compound & symmetry & case & theory & remark & result \\
\hline
F on O's site in amorphous In-Ga-Zn oxide (In:Ga:Zn = 1:3:6) & - & mean over sites & DFT-r2SCAN & a learned potential made the glass; not checked against measurements; some of its traps are shallow in r2SCAN, and may ionise in a larger cell & Ec − ε(+1/−1) -0.70 eV \\
Ti on Mo's site beside a vacancy of Te in free-standing monolayer 2H-MoTe2 & - & - & r2SCAN+rVV10 & not checked against measurements & association energy for neutral pair from neutral constituents (energy released on pairing) 0.31 eV \\
the aqueous cleavage of the Si-O bond of Si(OSiH3)2(CH3)-OSiH3 (a cluster model of a low-k organosilicate) by H2O2 (keeping its O-O bond) & - & 3 further explicit waters, etchant at 1 mol/L, associative path & ωB97M-V/SMD//B3LYP-D4 & this method missed its lab check & G_rel of the reactant complex (RC) at 25 °C, with the infinitely separated reactants set to zero 32.8 kJ mol⁻¹; ΔG(INT) vs. separated reactants (adduct, 25 °C) 110.8 kJ mol⁻¹; G_rel of the product complex (25 °C, reference: infinitely separated reactants) 48.3 kJ mol⁻¹ \\
low quartz (SiO2) & - & pair made of a gallium atom occupying a silicon lattice site and a carbon atom occupying an oxygen lattice site, charge 0, spin 1/2, about C1 symmetry, nucleus: Si with 4 O at 1.61 to 1.64 Å, 2.91 Å from the atom with the most spin & DFT-HSE06 & the isotropic part lacks core polarization & smallest-magnitude principal value of the ²⁹Si hyperfine tensor -13.2 MHz; median-magnitude eigenvalue of A(²⁹Si) -13.4 MHz; ²⁹Si A-tensor eigenvalue of greatest magnitude -20.3 MHz \\
thermal atomic layer deposition of molybdenum on Mo(110) from bis(cyclopentadienyl)molybdenum dihydride with O2 as the co-reactant & - & doses: 10 Pa for 2 s then 100 Pa for 10 s, with 5 s purges & a mean-field microkinetic model on RPBE//rev-vdW-DF2 (worse than guessing on published processes) & this model missed its lab check; the model has no sink for the precursor's carbon, so any that stays limits growth; saturation is unsure, as dense layers rebuild the surface; no growth of Mo, with solid Mo4O11 favoured; that may be false, as this functional puts deposition too far uphill; not yet steady & net number of Mo atoms deposited per unit area per cycle at 100 °C 0.088 atoms/nm² \\
transfer of one I atom from adsorbed SiIN(C(CH3)(NCH(CH3)2))(CH(CH3)2) to the Ni-terminated δ-Ni2Si(100) surface (cell axes b < a < c) to leave adsorbed SiN(C(CH3)(NCH(CH3)2))(CH(CH3)2) & - & - & harmonic transition-state theory on optB88-vdW//rev-vdW-DF2 & the same calculation in rev-vdW-DF2 missed its lab check on barriers; the surface itself rearranges; the barrier may be too low, as DFT didn't follow the whole path & log10 of the backward rate constant in site⁻¹ s⁻¹ at 300 °C and unit coverages 6.1 \\
NiSi & #62 & random substitution of silicon by boron, Si-site fraction 12%, overall site fraction 6.2/100, no phonons, direction-averaged & r2SCAN + Kubo-Greenwood on PBEsol geometries & not checked against measurements; the extrapolation to zero broadening is over 20% unsure; a cell changed shape, which a film might not allow & residual electrical resistivity 20.0 μΩ cm; specific residual resistivity of the defects ρ0/c 3.2 μΩ cm per % of sites \\
4H-SiC & - & fluorine atom occupying a carbon lattice site, at the h site of C, total magnetic moment 1 μ_B for q = 0 and 0 μ_B for q = -1, metastable configuration for q = 0 & r2SCAN + one-dimensional multiphonon theory with HSE06 coupling & such values missed their lab check badly, and real capture can be far faster & direct NMP electron capture cross section, 300 K, charge state 0 3.4e-15 cm² \\
product complex of the gas-phase ligand exchange AlH(CH3)2 + AlH3 → AlH2(CH3) + AlH2(CH3) & - & multiplicity = 1 & PBE0-D3(BJ)//ωB97X-D3(BJ) & not checked against measurements & H(298 K) − ΣH(free reactants, 298 K) -154.2 kJ mol⁻¹ \\
reaction [Pd(H2O)4]²⁺ + C2O4²⁻ ⇌ [Pd(C2O4)(H2O)2] + 2 H2O in aqueous solution & - & ligand, in any protonation state: oxalate & PBE0-D3(BJ)/SMD//B3LYP-D4 with no outer waters & the same calculation in ωB97M-V/SMD missed its lab check; the method's mean absolute error on like measurements is 8.8 log units & common logarithm of the equilibrium binding constant at 25 °C 25.6 \\
bare RuAl(110) & - & Ru atom (in C8H10O2Ru; bonded to 6 C, and to 2 Al of the surface) of reacted tricarbonyl(2,3-dimethylbutadiene)ruthenium (split into C8H10O2Ru (on Al and Ru) and CO (on Ru)), coverage 1.00 per nm² & r2SCAN on r2SCAN+rVV10 geometries & other products may be lower & ground-state q_Bader(Ru) 0.07 e; Bader charge of Ru with the core hole (hole charge included) -0.19 e; increase in the adsorbate's Bader electron population with the core hole (an overestimate of the charge transfer) 0.91 \\
amorphous InGaZnO4 of low density (4.75 g/cm³) & - & In atom (bonded to 4 O at 2.01 to 2.10 Å), defect-free, quenched sample 8 & DFT-r2SCAN & such values missed their lab check, which had only other elements; a learned potential made the glass & QCC C_Q for In-115 -116 MHz; EFG tensor asymmetry 0.28 \\